Si (silicon), pair made of a substitutional B impurity and a substitutional Au impurity, charge +1, spin 1/2, about C3v symmetry, nucleus: Si with 3 Si at 2.35 to 2.37 Å and 1 Au at 2.51 Å, 4.09 Å from the atom with the most spin, mean of 3 alike; DFT-HSE06 (remark: sensitive to the k-mesh); local spin population from Voronoi analysis: 0.041 electrons; s-orbital spin population in the atom's PAW sphere: 0.002 electrons; p contribution to the site's PAW-sphere spin magnetisation: 0.011 electrons; d-projected spin magnetization within the atom's PAW sphere: 0.002 electrons
4H-silicon carbide (P6_3mc, hexagonal), pair made of a C vacancy and antisite Si on the C sublattice, 4H polytype, charge -1, spin 1/2, on the quasi-cubic site of C and the quasi-cubic site of C, about C1 symmetry, nucleus: C with 4 Si at 1.87 to 1.96 Å, 4.64 Å from the atom with the most spin, mean of 2 alike; r2SCAN on HSE06 geometries; local spin population from Voronoi analysis: 0.061 electrons
monoclinic HfO2 (P21/c), C on O's site, charge +3, spin 1/2, on the O site with 3 Hf at a mean 2.08 Å, about C1 symmetry, nucleus: Hf with 7 O at 2.07 to 2.20 Å, 2.91 Å from the atom with the most spin; DFT-HSE06; local spin population from Voronoi analysis: 0.008 electrons; p contribution to the site's PAW-sphere spin magnetisation: 0.001 electrons; d-projected spin magnetization within the atom's PAW sphere: 0.006 electrons